First-principles data

rev-vdW-DF2 predicts that CH3CH2OH* dissociation to CH2CH2OH* + H* on O/Ru(0001) with 9.8 O atoms/nm² (1.02 nm² of surface per periodic cell) (remark: this method missed its lab check on clean surfaces' barriers; any barrier to entering the layer is left out) has a saddle-point energy with respect to the gaseous reactant of -0.22 eV.
r2SCAN+rVV10//rev-vdW-DF2 gives the reaction Ir(CH2CHCHCH2)(Cp)* → Ir(CH2CHCCH2)(Cp)* + H* on Ir(211) precovered with 7.7 NH per nm² (1.82 nm² of surface per periodic cell) (remark: the same calculation in rev-vdW-DF2 missed its lab check on clean surfaces' barriers; the barrier may be too high, as the path starts above the reactants' lowest state; any barrier to entering the layer is left out) a saddle-point energy with respect to the gaseous reactant of -1.45 eV.
r2SCAN+rVV10//rev-vdW-DF2 gives the decomposition of surface-bound MoO2Cl2 to surface-bound MoOCl2 and O on Mo(110) with 3.6 coadsorbed C2H5 per nm² (1.12 nm² of surface per periodic cell) (remark: the same calculation in rev-vdW-DF2 missed its lab check on clean surfaces' barriers; the layer rearranges into a higher form than its reference, and a lower one may exist) a saddle-point energy with respect to the gaseous reactant of -5.09 eV and a transition-state destabilisation relative to the clean surface, both energies referenced to the gas (positive = less stable) of 0.12 eV.
RPBE//rev-vdW-DF2 gives the reaction CH3CH(CH3)OH* → CH3CH(CH2)OH* + H* on Rh(111) precovered with 1.9 acac per nm² (1.57 nm² cell, acac: acetylacetonate) (remark: any barrier to entering the layer is left out) a saddle-point energy with respect to the gaseous reactant of 1.25 eV.